| Compound | Symmetry | Theory | Result |
|---|---|---|---|
| La2GeS | I41/amd | r²SCAN+rVV10 | calculated bandgap energy 0.00 eV |
| CaHf4N6 | Cmcm, orthorhombic | DFT (r2SCAN) | mass density 10.01 g cm⁻³; energy relative to competing phases -8 meV per atom; atomization energy per atom 7.02 eV/atom |
| ZnSn(BO3)2 | R-3, rhombohedral | hybrid DFT (HSE06) | electron complexity factor (HSE06) 1; HSE06 conduction-band effective mass in the light-mass direction 0.46 m_0; HSE06 conduction-band effective mass in the heavy-mass direction 0.94 m_0; assured Fermi surface complexity factor for electrons from HSE06 1; assured electron density-of-states effective mass (HSE06) 0.57 m_0; minimum vertical separation between the two lowest conduction bands near the CBM (HSE06, up to 5 eV) 3.15 eV |
| VBO4 | I-4 | HSE06 with spin-orbit coupling | difference between the direct and fundamental band gaps (HSE06+SOC) 0.00 eV; SOC-induced band gap narrowing (HSE06) 0.01 eV |